DFT results

Task: estimate the r²SCAN result for the Hf-Rh-Au compound Hf₂RhAu in C2/m.
Answer: hyperbolic bandwidth 0.00 eV and average interband dielectric loss factor ε″ over the 800–2500 nm band 44